PdBiAs in P213, (001) surface, 12.7 Å film by DFT (r2SCAN) → calculated band-gap energy 0.00 eV
alpha-PbO2-type GeO2 by DFT (r2SCAN) → unit cell dimension a 4.318 Å, lattice parameter b 5.332 Å, unit-cell edge length c 4.780 Å, ρ 6.315 g cm⁻³, mean NN distance 1.869 Å, avg. distance from Ge to its 6 NNs 1.896 Å [experiment: GeO2 (tetragonal, P42/mnm): density 6.229 g/cm³]
Y4GeBi2Te in P2/m, As_Te, 1/4 substitution by optB88-vdW (remark: doubtful: it includes the strain energy of another functional's geometry) → substitutional energy 0.12 eV
Nb2Si in I4/mcm, (101) face, 3.9 Å slab by HSE12s (remark: doubtful: it includes the strain energy of another functional's geometry) → surface formation energy 2.47 J m⁻²
Pt5PdCu6 in P2/m by MACE-MPA-0 (machine-learned potential) → bulk modulus K 165 GPa
Ni in R-3m, (10-11) face, 10.5 Å slab by DFT (r2SCAN) → surface formation energy 2.21 J m⁻² [experiment: Ni (Fm-3m): mean surface energy 1.73 J/m²]
WMoC in P-3m1, (10-10) face, 5.3 Å slab by hybrid DFT (HSE06) (remark: doubtful: it includes the strain energy of another functional's geometry) → surface formation energy 3.21 J m⁻²
TaRh2Ga in P4/mmm, (110) face, 8.1 Å slab by DFT-PBEsol → near-Fermi-level density of states (DOS, window half-width ≈ 0.2 eV) 0.740 states/eV per atom
Pb3Sn2Se2Te3 in C2/m by SevenNet-0 (machine-learned potential) → heat of formation -0.44 eV atom⁻¹
Ba2LaHfO6 in C2/m, Sc_Hf, 1/4 substitution by DFT-PBEsol → substitutional energy 2.96 eV
Cu5Zn6 in Immm by DFT (r2SCAN) → near-Fermi-level density of states (DOS, window half-width ≈ 0.4 eV) 0.272 states/eV per atom
Sc5Pt4Zn in P4/mmm by PET-OMat-S (machine-learned potential) → volume 18.2 A^3/atom
bandylite (H4CuBO4Cl), Vac_B (q = 0), simulation box of 44 atoms by hybrid DFT (HSE06) → calculated largest E_g near the Fermi energy 2.179 eV, calculated gap between the highest occupied and lowest unoccupied levels 0.987 eV, total spin magnetic moment of the cell 3 μ_B, maximum local spin moment 0.783 μ_B
Hf4Nb2Al3C3 in C2/c, H_i (q = 0), 24-atom cell, μ_i = μ_i(pure element) by hybrid DFT (HSE06) (remark: doubtful: it includes the strain energy of another functional's geometry) → energy of formation -0.50 eV
Mg2SiO4 in P-3m1, Sn substituting for Si, 25% Sn by hybrid DFT (HSE06) → calculated largest E_g near the Fermi energy 5.185 eV, calculated gap between the highest occupied and lowest unoccupied levels 5.185 eV [experiment: undoped Mg2SiO4 (forsterite, Pnma): band gap 8.7 eV (300 K, normal-incidence specular reflectance)]
Ru4Ni in Immm by DFT-PBEsol → volume 12.8 A^3/atom
Ba2PbF6 in Immm, (001) face, 12.8 Å slab by hybrid DFT (HSE06) → calculated direct band gap 6.362 eV
Pb7S2Se5 in C2/m, Vac_Se (q = 0) (site 1 of 3), 42-atom cell, μ_i = μ_i(pure element) by DFT (r2SCAN) → energy of formation 2.55 eV
ordered InSbS1.5Te1.5 in R3m, P_S (site 3 of 3), 1/12 substitution by r2SCAN+rVV10 → substitutional energy 1.88 eV
ordered Mg0.25Zn0.75O in P21/m, (010) face, 7.5 Å slab by DFT-PBEsol → EA 4.58 eV
Nb3Si2 in P4/mbm by MN15-L → near-Fermi-level density of states (DOS, window half-width ≈ 0.4 eV) 0.559 states/eV per atom
Au4CuGa2 in Pbam, Ga_Cu (q = 0), simulation box of 28 atoms by DFT (r2SCAN) → near-Fermi-level density of states (DOS, window half-width ≈ 0.4 eV) 0.270 states/eV per atom
CsSn2Br5 in Fmmm, neutral Sn vacancy, 32-atom cell, from the pure elements by DFT (r2SCAN) → energy of formation 1.98 eV
BaYCuS3 in Cmcm, Zn_Cu, 1/6 substitution by DFT (r2SCAN) → unit cell dimension a 4.011 Å, lattice parameter b 13.56 Å, unit-cell edge length c 10.27 Å, average nearest-neighbor distance at the 4-coordinate dopant site 2.342 Å, relative change in mean atomic volume 0.517 %
W2O3I4 in C2/m by DFT-PBEsol (remark: doubtful: it includes the strain energy of another functional's geometry) → heat of formation -1.28 eV atom⁻¹
PtNiO2 in R-3m, (11-20) face, 5.7 Å slab by hybrid DFT (HSE06) (remark: not the ground state; doubtful) → vacuum work function 5.21 eV
BaInP in Pnma, (100) face, 11.4 Å slab by r2SCAN+SOC → near-Fermi-level density of states (DOS, window half-width ≈ 0.2 eV) 0.396 states/eV per atom
Li2TeI6 in R-3 by rVV10 → bulk modulus K 17 GPa
VPdTe4, Cr_V in a sheet, 1/6 substitution by DFT (r2SCAN) (remark: doubtful) → vacuum work function 4.93 eV
ScPdGa, (001)-oriented film, thickness of about 8 Å, with substitution of the outermost Ga by Si by hybrid DFT (HSE06) → near-Fermi-level density of states (DOS, window half-width ≈ 0.2 eV) 0.332 states/eV per atom
ordered TaPtSe2.5Te1.5 in P3m1, Br_Se (site 5 of 5), 1/20 substitution by DFT (LDA) → near-Fermi-level density of states (DOS, window half-width ≈ 0.4 eV) 0.442 states/eV per atom
La3RhAl3Sn2 in P-62m, (10-10) face, 19.3 Å slab by hybrid DFT (HSE06) → vacuum work function 3.09 eV